formula, symmetry, case, method, a [Å], b [Å], lattice parameter c [Å], ρ [g cm⁻³], mean nearest-neighbour (NN) spacing [Å], shortest W–X distance (X in the first shell) [Å]
orthorhombic WTiMo₂Te₈, #25, at a pressure of 0.5 GPa, r²SCAN+rVV10, 3.567, 13.89, 6.212, 7.795, 2.725, 2.725